Within r2SCAN with the coupling to phonons, Al3CaPd3Y2 (#38) is found to have a linear specific heat coefficient at the r2SCAN level of 17.98 mJ/(mol K²).
ErThCo (P21/m) was studied in r2SCAN with the coupling to phonons, where its linear specific heat coefficient at the r2SCAN level equals 6.26 mJ/(mol K²).
Within r2SCAN with the coupling to phonons, LiPt7 (Fm-3m) is found to have a linear specific heat coefficient at the r2SCAN level of 32.57 mJ/(mol K²).
Within r2SCAN with the coupling to phonons, Hf2OZr (#9) is found to have a linear specific heat coefficient at the r2SCAN level of 2.87 mJ/(mol K²).
Within r2SCAN with the coupling to phonons, La2Sb4Zn (#115) is found to have a linear specific heat coefficient at the r2SCAN level of 9.09 mJ/(mol K²).
Ta5W11 (Pm) was studied in r2SCAN with the coupling to phonons, where its linear specific heat coefficient at the r2SCAN level equals 16.15 mJ/(mol K²).
Within r2SCAN with the coupling to phonons, CIn2Tb6 (#225) is found to have a linear specific heat coefficient at the r2SCAN level of 34.91 mJ/(mol K²).
Within r2SCAN with the coupling to phonons, InPt2Y (#194) is found to have a linear specific heat coefficient at the r2SCAN level of 8.18 mJ/(mol K²).